CaTi$_{2}$Al$_{20}$ (Fd$\bar{3}$m); r2SCAN; E$_{f}$: -0.20 eV/atom
Ba$_{2}$Rh$_{2}$Sn (C2/c); r2SCAN; bulk modulus: 58 GPa
Sr$_{2}$MnSi$_{2}$O$_{7}$ melilite; r²SCAN+U; effective mass of electrons: 0.47 m0
Ba$_{2}$PdPtCu$_{6}$ (R$\bar{3}$m); r2SCAN; −ε′/ε″ (633 nm): 0.41; solar absorptance at zero transmittance: 44 %; daylight transmittance of a 10 nm film: 31 %; spectral width of the indefinite-permittivity range: 0.00 eV; average interband ε₂ between 800 and 2500 nm: 31
SnV2(PO4)3 (C2); HSE06; calculated electronic band gap: 1.97 eV
MgCu$_{5}$Ga$_{2}$ (P4/mmm); r2SCAN; imaginary part of the interband dielectric function at 3 eV: 16; imaginary part of the interband dielectric function at 5 eV: 6.3
YRh2In2 (P21/m); r2SCAN; ρλ along the worst axis: 28.7 ×10⁻¹⁶ Ω m²
FeZr$_{2}$F$_{11}$ (Ibam); r²SCAN+U; volume: 13.6 Å3/atom
MgSb$_{2}$Se$_{4}$ (C2/m); r²SCAN+rVV10; energy separation ΔE to the next valence band: 0.38 eV
C$_{11}$H$_{11}$NO$_{5}$Zn (P2$_{1}$); r²SCAN+rVV10; calculated electronic band gap: 4.10 eV
Pd$_{3}$Au$_{4}$Zn (C2/m); r2SCAN; ε$_{1}$ at 633 nm: -11; Im(ε) at 633 nm: 17
V$_{6}$CoIr (Pm$\bar{3}$); r2SCAN; number of 3d electrons per vanadium atom in filled states: 4.0; normalized first moment of the occupied V 3d projected density of states about E$_{F}$: -1.89 eV; number of 3d electrons per cobalt atom in filled states: 7.8; normalized first moment of the occupied Co 3d projected density of states about E$_{F}$: -2.35 eV; number of 5d electrons per iridium atom in filled states: 7.8; normalized first moment of the occupied Ir 5d projected density of states about E$_{F}$: -4.15 eV
Rb$_{3}$AcPu$_{2}$O$_{9}$ (C2); r²SCAN+U; volume: 17.5 Å3/atom
LaNiSb (I4$_{1}$md); r2SCAN; CIE 1976 lightness: 70; color coordinate a*: 1; color parameter b*: 7; C* value in CIELAB color space: 7
Ni2Sb3 (R-3c); r2SCAN; bulk modulus: 100 GPa
C$_{13}$H$_{10}$Cl$_{5}$NO (P$\bar{1}$); HSE06; calculated smallest direct gap: 4.32 eV; bandgap calculated with spin–orbit coupling (SOC): 4.31 eV
Zr10Sn7 (P-31m); r2SCAN; bare Drude plasma energy: 2.21 eV; unscreened plasma energy (minimum over polarisation directions): 1.64 eV; energy of the lowest plasmon mode: 16.11 eV; solar absorptance at zero transmittance: 49 %; daylight transmittance of a 10 nm film: 29 %; spectral width of the indefinite-permittivity range: 0.00 eV
Nb3VMn8 (P1); r2SCAN; max. atomic-sphere spin moment m$_{s}$: 3.02 μ_B
ScCu4Si2 (R-3m); r2SCAN; imaginary part of the interband dielectric function at 3 eV: 13; imaginary part of the interband dielectric function at 5 eV: 9.9
Na$_{5}$AtBr$_{4}$ (C2/m); r²SCAN+rVV10; average Bader charge of Na: 0.87 e; average Bader charge of At: -0.82 e; average Bader charge of Br: -0.88 e
Ca$_{3}$Pd$_{4}$Sb$_{2}$ (C2/m); r2SCAN; number of 4d electrons per palladium atom in filled states: 9.5; normalized first moment of the occupied Pd 4d projected density of states about E$_{F}$: -2.96 eV; number of 5s electrons per antimony atom in filled states: 1.7; normalized first moment of the occupied Sb 5s projected density of states about E$_{F}$: -9.79 eV; number of 5p electrons per antimony atom in filled states: 4.1; normalized first moment of the occupied Sb 5p projected density of states about E$_{F}$: -3.17 eV
La$_{3}$Zn$_{2}$In$_{2}$ (C2/m); r2SCAN; paramagnetic Curie temperature θ$_{p}$: 78 K
Th$_{2}$CoC (Cmcm); r2SCAN; volume: 19.8 Å3/atom
Bi$_{3}$Mn$_{2}$O$_{7}$ (P2$_{1}$); r²SCAN+U; elastic constant C$_{44}$: 39.0 GPa; elastic constant C$_{55}$: 34.8 GPa; elastic constant C$_{66}$: 20.9 GPa; elastic constant C$_{15}$: 1.6 GPa; elastic constant C$_{25}$: 1.9 GPa; elastic constant C$_{35}$: 5.3 GPa
CoInF$_{5}$ (C2/c); r²SCAN+U; DOS effective mass m$_{d}$* of the conduction band: 0.52 m0; electron effective density of states (Nc) at 300 K: 9.4e+18 per cm³; CB1–CB2 separation within the CBM spin channel: 1.03 eV; density of states effective mass of holes: 20 m0; effective density of states in the valence band at 300 K: 2.2e+21 per cm³; E(VB) − E(VB−1) in the spin channel of the valence-band maximum: 0.00 eV
Ga$_{2}$Al$_{3}$O$_{8}$ (C2/m); r2SCAN; average Bader charge of Ga: 1.97 e; average Bader charge of Al: 2.59 e; average Bader charge of O: -1.46 e
Pt$_{2}$SnBi$_{2}$ (P2$_{1}$/m); r²SCAN+rVV10; average Bader charge of Pt: -0.93 e; average Bader charge of Sn: 0.87 e; average Bader charge of Bi: 0.50 e
K3AgCr2O8 (P-3m1); r2SCAN; DOS effective mass m$_{d}$* of the conduction band: 12 m0; electron effective density of states (Nc) at 300 K: 1e+21 per cm³; spacing of the two lowest CBs: 0.04 eV; hole effective mass m$_{p}$*: 18 m0; density of states effective mass of holes: 20 m0; effective density of states in the valence band at 300 K: 2.3e+21 per cm³
Mg$_{3}$PtCu$_{2}$ (P$\bar{3}$m1); r2SCAN; CIE 1976 lightness: 89; color coordinate a*: 0.00; color parameter b*: 3; C* value in CIELAB color space: 3
Gd6C3Cl5 (C2/m); r2SCAN; imaginary part of the interband dielectric function at 0.5 eV: 4.7; imaginary part of the interband dielectric function at 0.75 eV: 11; imaginary part of the interband dielectric function at 1 eV: 3.6; imaginary part of the interband dielectric function at 1.25 eV: 2.1; imaginary part of the interband dielectric function at 1.5 eV: 3.2; imaginary part of the interband dielectric function at 2 eV: 4.0
C$_{10}$H$_{4}$Ba$_{2}$O$_{9}$ (C2/c); r²SCAN+rVV10; formation energy relative to the convex hull: 121 meV per atom; cohesive energy: 5.88 eV/atom; ρ: 3.26 g cm⁻³
Zr2Cr30P19 (P-6); r2SCAN; modulus of rigidity: 102 GPa; tensile modulus: 237 GPa; transverse contraction ratio: 0.16; ρ: 5.91 g cm⁻³; bulk modulus (K): 114 GPa; universal elastic anisotropy index: 0.13